{"compound": "amorphous Ga-Zn oxide (Ga:Zn = 1:5)", "system": "hydroxyl's O at interstitial H (charge +1)", "method": "LAK with a full core hole on r2SCAN geometries", "remark": "such values missed their lab check; a learned potential made the glass; some sites include a lasting rearrangement of the glass", "O K-edge absorption centroid shift relative to the same atom without the defect, averaged over 28 sites [eV]": 0.89, "shift in the centre of gravity of the O K-edge absorption with respect to the same atom in the absence of the defect, minimum across 28 sites [eV]": 0.50, "change in centroid energy of an atom's O K-edge absorption on introducing the defect, highest of 28 sites [eV]": 1.42, "site-to-site variation in the centroid shift of the oxygen K-edge absorption spectrum (1σ, 28 sites) [eV]": 0.24, "O K-edge absorption centroid shift relative to the same atom without the defect, averaged over the 5 sites coordinated by 1 Ga and 2 Zn [eV]": 0.89, "O K-edge NEXAFS centroid shift from the defect-free reference at the same atom, averaged over 19 sites with 3 Zn nearest neighbors [eV]": 0.87}